Au$_4$In$_5$Sn$_3$ intermetallic (I$\bar{4}$2m, #121) by revTPSS (remark: doubtful: it includes the strain energy of another functional's geometry) -> ΔH$_f$ -0.18 eV per atom
TaMnPt$_2$ intermetallic (I4/mmm, #139) by DFT-HSE06 (remark: doubtful: it includes the strain energy of another functional's geometry) -> ΔH$_f$ -0.68 eV per atom
V$_{11}$Pt intermetallic (Immm, #71) by PET-OMAD-S (machine-learned potential) -> ΔH$_f$ -0.17 eV per atom
BaMgGa4 (P6/mmm) by DFT (LDA) (remark: doubtful: it includes the strain energy of another functional's geometry) -> ΔH$_f$ -0.40 eV per atom